Computed values

Within SOGGA, MnInP [P4/nmm, no. 129] (constrained to the MgMnP lattice) is found to have a total magnetic moment per atom of 0.19 Bohr magnetons per atom.

CaGeSeO6 [P312, no. 149] was studied in HSE06 (remark: without LO-TO splitting), where its highest-frequency Γ mode without LO–TO splitting equals 759 1/cm.

Within r²SCAN+D3(BJ), CaClI [C2/m, no. 12] (P = 1 GPa) is found to have a lowest q = 0 optical phonon frequency ν_opt (minus sign if imaginary) of 42.73 1/cm.

CdAu2Zr3 [P4/mmm, no. 123] was studied in HSE03+SOC, where its N(E) within ~0.2 eV of E_F equals 0.857 states/eV per atom.